DFT results

When O-site P (P_{O}) in GaInO4Zn (space group P2/m) (Ga and Zn ordered in rows, charge -1, on the O site with 1 Zn at 1.98 Å and 3 In at 2.15 to 2.17 Å, atom: In with 5 O at 2.09 to 2.32 Å and 1 P at 2.39 Å, 2.4 Å from the defect) is calculated with r²SCAN ΔSCF (remark: such values missed their lab check, which had only other elements), the core-level In 3d binding-energy shift (relative to the same site in the perfect crystal) is -0.61 eV, the core-level In 3d binding-energy shift (relative to the mean over In's sites in the perfect crystal) is -0.59 eV, the initial-state part of the In 3d shift (relative to the same site in the perfect crystal) is -0.30 eV and the final-state (screening) part of the In 3d shift (relative to the same site in the perfect crystal) is -0.31 eV.